Computed values

rev-vdW-DF2 run on surface reaction C5H5* + O* → cyclo[CCHCHCHCH]* + OH* over Ru(10-15) finished: transition-state C–H bond length for the bond being broken = 1.44 Å, H-O bond length in the transition state (forming bond) = 1.31 Å, magnitude of the TS imaginary frequency with the slab atoms held fixed = 1627 cm-1, Q_ads^TS (Bader, net) = -1.22 e, ΔZPE‡ (forward) = -0.19 eV